compound & symmetry & case & method & remark & result \\
\hline
CaSn2Te3 & P-3m1 & - & r²SCAN & - & reciprocal of the direction-averaged inverse hole effective mass 0.127 m₀ \\
tungsten vanadium rhenium sulfide W2VReS8 & Pmm2 & - & HSE12 & - & calculated largest eigenvalue gap in the neighborhood of the Fermi level 1.124 eV; calculated energy of the lowest unoccupied state relative to the highest occupied state 1.124 eV \\
rhombohedral barium bismuth oxide & - & germanium atom occupying a bismuth lattice site (site 2 of 2), 1 in 6 & MS0 & doubtful: it includes the strain energy of another functional's geometry & substitution energy -1.49 eV \\
CoAg$_{2}$Cu$_{2}$ & I4/mmm & - & MACE-MPA-0 (machine-learned potential) & - & softest optical mode frequency at q = 0 (negative if unstable) 73.61 cm^-1 \\